First-principles data

crystal  space group  system  method  remark  result
Al3Li  I4/mmm  -  DFT (r2SCAN)  -  volume per atom 16.0 Å³/atom
In2O  Pn-3m  -  DFT (PBEsol)  -  average DOS within approximately ±0.2 eV of the Fermi level 0.509 states/eV per atom; elastic stiffness c11 75.47 GPa; elastic stiffness c12 47.90 GPa; elastic stiffness c44 -8.54 GPa
Fe4Mn  I4/mmm  +1% biaxial strain in the (001) plane  DFT (PBE)  doubtful  strain along the (001) plane normal -0.710 %
spinel WNa2O4  -  -  HSE06@PBE  -  theoretical Eg (direct) 6.531 eV